Compound & Symmetry & Method & Result \\
\hline
Ta$_{2}$NbWB$_{4}$ & #38 & r²SCAN & V$_{zz}$ at the Ta nucleus 4.11 ×10²¹ V/m²; tantalum electric field gradient (EFG) asymmetry parameter 0.62; modulus of the tantalum nuclear quadrupole coupling e²Qq/h 315 MHz; highest nuclear quadrupole resonance frequency of tantalum 64.8 MHz; V$_{zz}$ at the Nb nucleus -2.82 ×10²¹ V/m²; niobium electric field gradient (EFG) asymmetry parameter 0.59 \\
C9H6BrClO & P21/c & r2SCAN+rVV10 & V$_{zz}$ at the O nucleus -16.5 ×10²¹ V/m²; oxygen electric field gradient (EFG) asymmetry parameter 0.23; modulus of the oxygen nuclear quadrupole coupling e²Qq/h 10.2 MHz; highest nuclear quadrupole resonance frequency of oxygen 3.04 MHz; V$_{zz}$ at the Br nucleus 74.6 ×10²¹ V/m²; bromine electric field gradient (EFG) asymmetry parameter 0.04 \\
tetragonal UBa$_{2}$Se$_{2}$S$_{2}$ & I4/mmm & r2SCAN+rVV10 & V$_{zz}$ at the Ba nucleus -4.77 ×10²¹ V/m²; barium electric field gradient (EFG) asymmetry parameter 0.00; modulus of the barium nuclear quadrupole coupling e²Qq/h 27.2 MHz; highest nuclear quadrupole resonance frequency of barium 13.6 MHz; V$_{zz}$ at the Se nucleus -6.72 ×10²¹ V/m²; selenium electric field gradient (EFG) asymmetry parameter 0.00 \\
kanonaite (MnAlSiO$_{5}$) & - & r2SCAN+U & V$_{zz}$ at the Mn nucleus 1.32 ×10²¹ V/m²; manganese electric field gradient (EFG) asymmetry parameter 0.46; modulus of the manganese nuclear quadrupole coupling e²Qq/h 10.5 MHz; highest nuclear quadrupole resonance frequency of manganese 3.03 MHz; V$_{zz}$ at the Al nucleus -0.27 ×10²¹ V/m²; aluminum electric field gradient (EFG) asymmetry parameter 0.98 \\
Li2PtTeO6 & Pnn2 & r²SCAN & V$_{zz}$ at the Te nucleus 4.42 ×10²¹ V/m²; tellurium electric field gradient (EFG) asymmetry parameter 0.40 \\
RhPd$_{3}$ & #221 & r²SCAN & V$_{zz}$ at the Rh nucleus 0.00 ×10²¹ V/m²; V$_{zz}$ at the Pd nucleus -0.95 ×10²¹ V/m²; palladium electric field gradient (EFG) asymmetry parameter 0.00; modulus of the palladium nuclear quadrupole coupling e²Qq/h 15.1 MHz; highest nuclear quadrupole resonance frequency of palladium 4.54 MHz \\
RbAg$_{2}$MoBr$_{8}$ & #2 & r2SCAN+U+rVV10 & V$_{zz}$ at the Mo nucleus 7.00 ×10²¹ V/m²; molybdenum electric field gradient (EFG) asymmetry parameter 0.20; modulus of the molybdenum nuclear quadrupole coupling e²Qq/h 3.73 MHz; highest nuclear quadrupole resonance frequency of molybdenum 1.11 MHz \\
CuAuGa2Te4 & I-42m & r2SCAN+rVV10 & V$_{zz}$ at the Cu nucleus -1.29 ×10²¹ V/m²; copper electric field gradient (EFG) asymmetry parameter 0.00; modulus of the copper nuclear quadrupole coupling e²Qq/h 6.88 MHz; highest nuclear quadrupole resonance frequency of copper 3.44 MHz; V$_{zz}$ at the Ga nucleus 0.91 ×10²¹ V/m²; gallium electric field gradient (EFG) asymmetry parameter 0.00 \\
CsCeCuS3 & Cmcm & r2SCAN+rVV10 & V$_{zz}$ at the Cu nucleus 0.49 ×10²¹ V/m²; copper electric field gradient (EFG) asymmetry parameter 0.94; modulus of the copper nuclear quadrupole coupling e²Qq/h 2.60 MHz; highest nuclear quadrupole resonance frequency of copper 1.48 MHz \\
Cs$_{3}$PbCd$_{2}$Cl$_{9}$ & #164 & r2SCAN+rVV10 & V$_{zz}$ at the Pb nucleus -0.78 ×10²¹ V/m²; lead electric field gradient (EFG) asymmetry parameter 0.00; V$_{zz}$ at the Cd nucleus 0.31 ×10²¹ V/m²; cadmium electric field gradient (EFG) asymmetry parameter 0.00 \\
Rh$_{2}$NiGa & #123 & r²SCAN & V$_{zz}$ at the Ga nucleus 1.84 ×10²¹ V/m²; gallium electric field gradient (EFG) asymmetry parameter 0.00; modulus of the gallium nuclear quadrupole coupling e²Qq/h 7.59 MHz; highest nuclear quadrupole resonance frequency of gallium 3.80 MHz \\
SnSb$_{3}$As & #9 & r2SCAN+rVV10 & V$_{zz}$ at the Sn nucleus -3.50 ×10²¹ V/m²; tin electric field gradient (EFG) asymmetry parameter 0.25; V$_{zz}$ at the As nucleus -8.20 ×10²¹ V/m²; arsenic electric field gradient (EFG) asymmetry parameter 0.43; modulus of the arsenic nuclear quadrupole coupling e²Qq/h 61.7 MHz; highest nuclear quadrupole resonance frequency of arsenic 31.8 MHz \\
C15 cerium dialuminide & - & r²SCAN & V$_{zz}$ at the Al nucleus 1.42 ×10²¹ V/m²; aluminum electric field gradient (EFG) asymmetry parameter 0.09; modulus of the aluminum nuclear quadrupole coupling e²Qq/h 5.03 MHz; highest nuclear quadrupole resonance frequency of aluminum 1.51 MHz \\
YCoGa$_{2}$ & #62 & r²SCAN & V$_{zz}$ at the Ga nucleus 7.03 ×10²¹ V/m²; gallium electric field gradient (EFG) asymmetry parameter 0.68; modulus of the gallium nuclear quadrupole coupling e²Qq/h 29.1 MHz; highest nuclear quadrupole resonance frequency of gallium 15.6 MHz \\
BaNi$_{6}$B$_{4}$ & #164 & r²SCAN & V$_{zz}$ at the Ba nucleus 16.6 ×10²¹ V/m²; barium electric field gradient (EFG) asymmetry parameter 0.00; modulus of the barium nuclear quadrupole coupling e²Qq/h 94.5 MHz; highest nuclear quadrupole resonance frequency of barium 47.3 MHz; V$_{zz}$ at the Ni nucleus 1.75 ×10²¹ V/m²; nickel electric field gradient (EFG) asymmetry parameter 0.84 \\
NaPdGaO$_{4}$ & #74 & r²SCAN & V$_{zz}$ at the Na nucleus -0.60 ×10²¹ V/m²; sodium electric field gradient (EFG) asymmetry parameter 0.88; modulus of the sodium nuclear quadrupole coupling e²Qq/h 1.51 MHz; highest nuclear quadrupole resonance frequency of sodium 0.849 MHz; V$_{zz}$ at the Ga nucleus -5.58 ×10²¹ V/m²; gallium electric field gradient (EFG) asymmetry parameter 0.97 \\
Au$_{2}$PoS & #8 & r2SCAN+rVV10 & V$_{zz}$ at the Po nucleus -62.4 ×10²¹ V/m²; polonium electric field gradient (EFG) asymmetry parameter 0.29; V$_{zz}$ at the S nucleus -3.21 ×10²¹ V/m²; sulfur electric field gradient (EFG) asymmetry parameter 0.10; modulus of the sulfur nuclear quadrupole coupling e²Qq/h 5.39 MHz; highest nuclear quadrupole resonance frequency of sulfur 2.70 MHz \\
BaCo3(P2O7)2 & P21/c & r2SCAN+U & V$_{zz}$ at the Ba nucleus 6.98 ×10²¹ V/m²; barium electric field gradient (EFG) asymmetry parameter 0.62; modulus of the barium nuclear quadrupole coupling e²Qq/h 39.8 MHz; highest nuclear quadrupole resonance frequency of barium 21.2 MHz \\
NdPdTl & #189 & r²SCAN & V$_{zz}$ at the Tl nucleus -15.4 ×10²¹ V/m²; thallium electric field gradient (EFG) asymmetry parameter 0.01 \\
BaLaSi & #62 & r²SCAN & V$_{zz}$ at the Ba nucleus -4.87 ×10²¹ V/m²; barium electric field gradient (EFG) asymmetry parameter 0.35; modulus of the barium nuclear quadrupole coupling e²Qq/h 27.8 MHz; highest nuclear quadrupole resonance frequency of barium 14.2 MHz; V$_{zz}$ at the La nucleus -8.81 ×10²¹ V/m²; lanthanum electric field gradient (EFG) asymmetry parameter 0.78 \\
Ti$_{4}$ZnSiN$_{2}$ & #187 & r²SCAN & V$_{zz}$ at the N nucleus 0.10 ×10²¹ V/m²; nitrogen electric field gradient (EFG) asymmetry parameter 0.00; modulus of the nitrogen nuclear quadrupole coupling e²Qq/h 0.047 MHz; highest nuclear quadrupole resonance frequency of nitrogen 0.035 MHz \\
ScPd$_{7}$Ge$_{2}$ & #139 & r²SCAN & V$_{zz}$ at the Sc nucleus -0.59 ×10²¹ V/m²; scandium electric field gradient (EFG) asymmetry parameter 0.00; modulus of the scandium nuclear quadrupole coupling e²Qq/h 3.14 MHz; highest nuclear quadrupole resonance frequency of scandium 0.672 MHz; V$_{zz}$ at the Ge nucleus -1.28 ×10²¹ V/m²; germanium electric field gradient (EFG) asymmetry parameter 0.00 \\
KNaCeF$_{6}$ & #147 & r²SCAN & V$_{zz}$ at the K nucleus -0.75 ×10²¹ V/m²; potassium electric field gradient (EFG) asymmetry parameter 0.00; modulus of the potassium nuclear quadrupole coupling e²Qq/h 1.09 MHz; highest nuclear quadrupole resonance frequency of potassium 0.544 MHz; V$_{zz}$ at the Na nucleus 1.66 ×10²¹ V/m²; sodium electric field gradient (EFG) asymmetry parameter 0.00 \\
Pr4O4(PO4)Cl & Pmn21 & r²SCAN & V$_{zz}$ at the P nucleus 0.98 ×10²¹ V/m²; phosphorus electric field gradient (EFG) asymmetry parameter 0.58; V$_{zz}$ at the Cl nucleus -4.39 ×10²¹ V/m²; chlorine electric field gradient (EFG) asymmetry parameter 0.73; modulus of the chlorine nuclear quadrupole coupling e²Qq/h 8.67 MHz; highest nuclear quadrupole resonance frequency of chlorine 4.70 MHz \\
ordered Y$_{3}$SiSe$_{0.5}$S$_{1.5}$ & #12 & r²SCAN & V$_{zz}$ at the Si nucleus 0.10 ×10²¹ V/m²; silicon electric field gradient (EFG) asymmetry parameter 0.12; V$_{zz}$ at the Se nucleus -2.78 ×10²¹ V/m²; selenium electric field gradient (EFG) asymmetry parameter 0.88 \\
Sr$_{2}$Mg(BO$_{3}$)$_{2}$ & #166 & r²SCAN & V$_{zz}$ at the Sr nucleus 9.32 ×10²¹ V/m²; strontium electric field gradient (EFG) asymmetry parameter 0.00; modulus of the strontium nuclear quadrupole coupling e²Qq/h 68.8 MHz; highest nuclear quadrupole resonance frequency of strontium 11.5 MHz; V$_{zz}$ at the Mg nucleus -0.21 ×10²¹ V/m²; magnesium electric field gradient (EFG) asymmetry parameter 0.00 \\
Na2Pb3ThS6 & C2/m & r2SCAN+rVV10 & V$_{zz}$ at the Na nucleus -0.199 ×10²¹ V/m²; sodium electric field gradient (EFG) asymmetry parameter 0.52; modulus of the sodium nuclear quadrupole coupling e²Qq/h 0.499 MHz; highest nuclear quadrupole resonance frequency of sodium 0.261 MHz; V$_{zz}$ at the Th nucleus 7.46 ×10²¹ V/m²; thorium electric field gradient (EFG) asymmetry parameter 0.87 \\
C$_{6}$H$_{12}$Cl$_{4}$Hg$_{2}$N$_{4}$ & #70 & r2SCAN+rVV10 & V$_{zz}$ at the N nucleus -8.16 ×10²¹ V/m²; nitrogen electric field gradient (EFG) asymmetry parameter 0.02; modulus of the nitrogen nuclear quadrupole coupling e²Qq/h 4.03 MHz; highest nuclear quadrupole resonance frequency of nitrogen 3.05 MHz; V$_{zz}$ at the Cl nucleus 18.6 ×10²¹ V/m²; chlorine electric field gradient (EFG) asymmetry parameter 0.20 \\
Fe2GeO4 & I41/a & r2SCAN+U & V$_{zz}$ at the Fe nucleus 15.6 ×10²¹ V/m²; iron electric field gradient (EFG) asymmetry parameter 0.82; V$_{zz}$ at the Ge nucleus -0.23 ×10²¹ V/m²; germanium electric field gradient (EFG) asymmetry parameter 0.43; modulus of the germanium nuclear quadrupole coupling e²Qq/h 1.11 MHz; highest nuclear quadrupole resonance frequency of germanium 0.182 MHz \\
Hf$_{2}$V$_{4}$Ga$_{3}$N$_{3}$ & #15 & r²SCAN & V$_{zz}$ at the Hf nucleus 2.19 ×10²¹ V/m²; hafnium electric field gradient (EFG) asymmetry parameter 0.34; modulus of the hafnium nuclear quadrupole coupling e²Qq/h 178 MHz; highest nuclear quadrupole resonance frequency of hafnium 37.8 MHz \\
PbTiOF$_{4}$ & #57 & r2SCAN+rVV10 & V$_{zz}$ at the O nucleus 0.92 ×10²¹ V/m²; oxygen electric field gradient (EFG) asymmetry parameter 0.42; modulus of the oxygen nuclear quadrupole coupling e²Qq/h 0.570 MHz; highest nuclear quadrupole resonance frequency of oxygen 0.166 MHz \\
Ti$_{2}$RhGa$_{2}$ & #127 & r²SCAN & V$_{zz}$ at the Ga nucleus 2.44 ×10²¹ V/m²; gallium electric field gradient (EFG) asymmetry parameter 0.44; modulus of the gallium nuclear quadrupole coupling e²Qq/h 10.1 MHz; highest nuclear quadrupole resonance frequency of gallium 5.20 MHz \\